Calculated properties

Formula  System  Method  Remark  Result
rearranged form of amorphous SiO2 with F  one impact of a neutral 25 eV Kr atom, incident along the normal, aimed at a point 0.1 Å from the highest Si atom, on a line that passes 0.89 Å from F 0.8 Å above the top and 0.10 Å from Si 0.4 Å below the top, slab at 0 K, depths below the host's highest atom, negative above it  r2SCAN molecular dynamics  the total energy wasn't well conserved; one trajectory, not a mean; a learned potential made the glass  projectile KE after 1.3 fs 25.01 eV; projectile KE after 9.8 fs 24.87 eV; projectile KE after 18.5 fs 23.50 eV; projectile KE after 27.7 fs 17.56 eV; projectile KE after 39.6 fs 10.91 eV; projectile KE after 50.5 fs 4.67 eV
chlorinated monoclinic HfO2(-111), with 2.3 terminal Cl and 6.9 bridging Cl per nm²  one impact of a neutral 15 eV Ar atom, incident along the normal, aimed at a point 0.1 Å from the middle of the widest gap between the top atoms, on a line that passes 0.14 Å from O 0.6 Å below the top and 1.89 Å from Hf 0.1 Å below the top, slab at 0 K, depths below the host's highest atom, negative above it  r2SCAN molecular dynamics  the total energy wasn't well conserved; one trajectory, not a mean  projectile KE after 1.3 fs 15.02 eV; projectile KE after 8.9 fs 14.97 eV; projectile KE after 16.6 fs 14.57 eV; projectile KE after 24.3 fs 13.23 eV; projectile KE after 32.3 fs 10.75 eV; projectile KE after 43.1 fs 7.21 eV
Si(111) bearing one H on each top Si atom, 7.8 per nm² of these then exchanged for Br  one impact of a neutral 25 eV Ar atom, incident along the normal, aimed at a point 0.1 Å from the highest Si atom, on a line that passes 0.10 Å from Br 2.2 Å above the top and 0.10 Å from Si at the top, slab at 0 K, depths below the host's highest atom, negative above it  r2SCAN molecular dynamics  one trajectory, not a mean  projectile KE after 1.2 fs 25.02 eV; projectile KE after 7.1 fs 24.98 eV; projectile KE after 13 fs 24.34 eV; projectile KE after 19.2 fs 19.48 eV; projectile KE after 26.8 fs 1.65 eV; projectile KE after 33.9 fs 2.46 eV